Simulation summary

## IrAl3 in P6_3/mmc
rMGGAC results
DOS within ~0.4 eV of EF: 0.179 states/eV per atom

## Ti2WGe2 in P4/mbm, Zr_Ti, 1 out of 12
r²SCAN results
DOS within ~0.4 eV of EF: 0.404 states/eV per atom

## HfCu2Si2 in I4/mmm, Zn_Si, 1 out of 10
PBEsol results
DOS within ~0.4 eV of EF: 0.208 states/eV per atom

## In5S8 in I-4m2, Cd_In (4-fold site), 1 out of 10
LDA results
DOS within ~0.4 eV of EF: 0.773 states/eV per atom

## C15 TiCo2 in Fd-3m
OFR2 results
DOS within ~0.4 eV of EF: 1.395 states/eV per atom

## AlGa5P2As4 in C2/m
HSE06 results
DOS within ~0.4 eV of EF: 0.390 states/eV per atom

## MgTiCu4In2 in P4/mmm, Hf_Ti, 1 out of 4
r²SCAN results
DOS within ~0.4 eV of EF: 0.325 states/eV per atom

## Ti15BiGa8N8 in P3m1
r²SCAN results
DOS within ~0.4 eV of EF: 0.455 states/eV per atom

## Ta2NbIr in P4_2/mmc
optB88-vdW results
DOS within ~0.4 eV of EF: 0.648 states/eV per atom

## paramontroseite VO2 in Pnma, Pb substituting for V, 12.5% Pb
r²SCAN+rVV10 results
DOS within ~0.4 eV of EF: 0.217 states/eV per atom
spin polarization near the Fermi level: 91.30 %
net spin magnetisation per cell: 5 μ_B
highest spin moment of any atom: 0.979 μ_B

## Ca2HfZr3Ir4 in C222
LDA results
DOS within ~0.4 eV of EF: 0.623 states/eV per atom
ΔH_mix relative to CaHf2Ir2 (I4/mmm) and CaZr2Ir2 (I4/mmm): 0.736 meV per atom

## Zr10NiSnSb4 in C2, neutral Ni_Zr (6-fold site), 32-atom supercell
HSE06 results
DOS within ~0.4 eV of EF: 0.654 states/eV per atom

## Sc3O in P6_322, neutral N_i, 24-atom supercell
HSE03 results
DOS within ~0.4 eV of EF: 0.863 states/eV per atom

## CaIr2Sn2 in Cmme, Zr_Ca, 1 out of 6
HSE03 results
DOS within ~0.4 eV of EF: 0.355 states/eV per atom

## NbIr7 in Fm-3m, Ni_Ir (next to 12 Ir), 1 out of 28
r²SCAN results
DOS within ~0.4 eV of EF: 0.729 states/eV per atom

## Hf2Pt9Bi in P4/mmm, neutral Hf vacancy, 24-atom cell
HSE06 results
DOS within ~0.4 eV of EF: 0.408 states/eV per atom